bare Ru(0001), reaction [C2H5O]* + HfI4 → I* + [C2H5O]HfI3 at a full inhibitor layer of ethanol (bound by EtOH → C2H5O* + ½ H2; 5.7 per nm²), less one molecule per cell,, 1.57 nm² cell, gas at 10 Pa
functional: transition-state theory on r2SCAN+rVV10
remark: not checked against measurements; a lower path may exist; from a constrained structure, not a true saddle; the top may be a constrained point on the way into the layer; with estimated vibrations
base-10 logarithm of the Arrhenius A factor for reaction from the adsorbed precursor state in s⁻¹ at 250 °C: 12.1
log10 of the forward rate constant from the adsorbed state (s⁻¹) at 250 °C: 8.6

clean molybdenum (110) surface, reaction Hacac → acac* + H* (by O-H scission; Hacac = acetylacetone (enol)), at a gas pressure of 10 Pa, in a 1.12 nm² simulation cell
functional: transition-state theory on r2SCAN+rVV10
remark: this method missed its lab check on sticking probabilities; with estimated vibrations
base-10 logarithm of the Arrhenius A factor for reaction from the adsorbed precursor state in s⁻¹ at 250 °C: 13.2
log10 of the forward rate constant from the adsorbed state (s⁻¹) at 250 °C: 7.1

clean tungsten (110) surface, reaction Hf(MeCp)2Me(OMe) → Hf(MeCp)2(OMe)* + Me* (Hf(MeCp)2Me(OMe) = methoxo(methyl)bis(methylcyclopentadienyl)hafnium) at a full inhibitor layer of butanal (bound by butanal → C4H7O* + ½ H2; 4.0 per nm²), less one molecule per cell,, at a gas pressure of 10 Pa, in a 1.48 nm² simulation cell
functional: transition-state theory on r2SCAN+rVV10
remark: not checked against measurements; from a constrained structure, not a true saddle; the inhibitors move aside, over an unknown barrier; with estimated vibrations
base-10 logarithm of the Arrhenius A factor for reaction from the adsorbed precursor state in s⁻¹ at 250 °C: 9.7
log10 of the forward rate constant from the adsorbed state (s⁻¹) at 250 °C: -16.7

clean copper (111) surface, reaction [C4H10O3P]* + MoCl5 → Cl* + [C4H10O3P]MoCl4* at a full inhibitor layer of butylphosphonic acid (bound by BuPO3H2 → PC4H10O3* + ½ H2; 5.4 per nm²), less one molecule per cell,, at a gas pressure of 10 Pa, in a 1.48 nm² simulation cell
functional: transition-state theory on r2SCAN+rVV10
remark: not checked against measurements; each molecule is taken to wait as the bound ion; from a constrained structure, not a true saddle; the adsorbed precursor is ionized, so this holds only at about one per cell; the reference layer relaxed to a lower form; the top may be a constrained point on the way into the layer; with estimated vibrations
base-10 logarithm of the Arrhenius A factor for reaction from the adsorbed precursor state in s⁻¹ at 400 °C: 12.7
log10 of the forward rate constant from the adsorbed state (s⁻¹) at 400 °C: 3.5

a-SiO2 slab with 4.1 surface OH per nm², reaction O-H* + MoO2Cl2 → O-MoO2Cl* + HCl at a full inhibitor layer of methanesulfonic acid (bound by MeSO3H + OH* → CH3SO3* + H2O; 3.4 per nm²), at a gas pressure of 10 Pa, in a 1.45 nm² simulation cell
functional: transition-state theory on r2SCAN+rVV10
remark: not checked against measurements; one patch of a glass that a learned potential made; the slab has a lower form; with estimated vibrations
base-10 logarithm of the Arrhenius A factor for reaction from the adsorbed precursor state in s⁻¹ at 400 °C: 12.4
log10 of the forward rate constant from the adsorbed state (s⁻¹) at 400 °C: -3.0

amorphous Si3N4 film surface with NH2 and NH site densities of 4.3 and 4.3 nm⁻², respectively, reaction [C5H7O2]* + MoCp2H2 → H* + [C5H7O2]MoH(C5H5)2 (MoCp2H2 = bis(cyclopentadienyl)dihydridomolybdenum) at a full inhibitor layer of acetylacetone (enol) (bound by Hacac + NH2* → C5H7O2* + NH3; 3.4 per nm²), less one molecule per cell,, at a gas pressure of 10 Pa, in a 1.16 nm² simulation cell
functional: transition-state theory on r2SCAN+rVV10
remark: not checked against measurements; a higher saddle may lie on the way; a spectator ligand has slipped on or left its metal; an unconfirmed saddle; its edge-sharing tetrahedra may be unusually reactive; one patch of a glass that a learned potential made; the slab has a lower form; with estimated vibrations
base-10 logarithm of the Arrhenius A factor for reaction from the adsorbed precursor state in s⁻¹ at 250 °C: 11.5
log10 of the forward rate constant from the adsorbed state (s⁻¹) at 250 °C: -32.8

a-HfO2 slab with 6.7 surface OH per nm², reaction O-H* + HfCp(NMe2)3 → O-Hf(C5H5)(NMe2)2* + HNMe2 (HfCp(NMe2)3 = (cyclopentadienyl)tris(dimethylamido)hafnium) at a full inhibitor layer of butanoic acid (bound by nPrCOOH + OH* → C4H7O2* + H2O; 5.0 per nm²), at a gas pressure of 10 Pa, in a 1.19 nm² simulation cell
functional: transition-state theory on r2SCAN+rVV10
remark: not checked against measurements; from a constrained structure, not a true saddle; one patch of a glass that a learned potential made; with estimated vibrations
base-10 logarithm of the Arrhenius A factor for reaction from the adsorbed precursor state in s⁻¹ at 250 °C: 8.1
log10 of the forward rate constant from the adsorbed state (s⁻¹) at 250 °C: -73.7

a-Al2O3 slab with 7.2 surface OH per nm², reaction O-H* + MoCl5 → O-MoCl4* + HCl at a full inhibitor layer of butanoic acid (bound by nPrCOOH + OH* → C4H7O2* + H2O; 4.5 per nm²), at a gas pressure of 10 Pa, in a 1.11 nm² simulation cell
functional: transition-state theory on r2SCAN+rVV10
remark: not checked against measurements; from a constrained structure, not a true saddle; one patch of a glass that a learned potential made; the slab has a lower form; with estimated vibrations
base-10 logarithm of the Arrhenius A factor for reaction from the adsorbed precursor state in s⁻¹ at 400 °C: 10.3
log10 of the forward rate constant from the adsorbed state (s⁻¹) at 400 °C: -16.7